Crystal	Space group	Functional	Remark	Heat of formation [eV atom⁻¹]
Ga<sub>4</sub>AlLi<sub>3</sub>La<sub>2</sub>	P-4m2, tetragonal	DFT-r2SCAN	-	-0.49
AlGa<sub>2</sub>Te<sub>4</sub>	P1, triclinic	WC	doubtful: it includes the strain energy of another functional's geometry	-0.25
SnAuZr	P-6m2, hexagonal	DFT-r2SCAN	-	-0.47
Be<sub>2</sub>Si<sub>2</sub>P<sub>3</sub>Bi	C2, monoclinic	DFT-PBEsol	-	-0.15
ordered Ge<sub>1.25</sub>Si<sub>1.75</sub>C	Pm, monoclinic	MACE-MPA-0 (machine-learned potential)	-	0.31
PtCo<sub>3</sub>	I4/mmm, tetragonal	DFT-r2SCAN	doubtful: it includes the strain energy of another functional's geometry	-0.09
NbAg<sub>3</sub>Se<sub>2</sub>Te<sub>2</sub>	Fmm2, orthorhombic	DFT-PBEsol	-	-0.09
Ag<sub>2</sub>MgGeSe<sub>4</sub>	Ama2, orthorhombic	BEEF-vdW	doubtful: it includes the strain energy of another functional's geometry	-0.35
SnV<sub>2</sub>HfS<sub>8</sub>	P2/m, monoclinic	DFT (LDA)	doubtful: it includes the strain energy of another functional's geometry	-1.04
monoclinic ordered HgGeP0.5As1.5	No. 5	SevenNet-l3i5 (machine-learned potential)	-	0.04
Li<sub>4</sub>Cd<sub>5</sub>	I4/mmm, tetragonal	DFT-PBEsol	-	-0.21
AgS2TaO7	Cmcm	DFT-r2SCAN	doubtful: it includes the strain energy of another functional's geometry	-1.67